Computed values

At the hybrid DFT (HSE06) level, RbKGeSeS2 (space group C2/m) shows a calculated energy band gap of 2.9 eV.